Ba4Be3SiO6N2 (C2/m) | HSE06 | theoretical energy band gap 3.8 eV
ZrAsP(20-1) surface (C2/m) | r2SCAN | γ_surf 0.8 J/m^2
Na2Hf5Sn2B8 (P-3m1) | r2SCAN | net magnetic moment μ 0.0 μ_B/atom
MnPt4Ga2 (Ibam) | r2SCAN | average volume per atom 15 Å³ per atom